Simulation summary

Within GGA-PBEsol, trigonal RuNi2Al3 (#164) (+1.5% equibiaxial strain in (11-20)) is found to have a calculated VBM–CBM gap of 0.00 eV.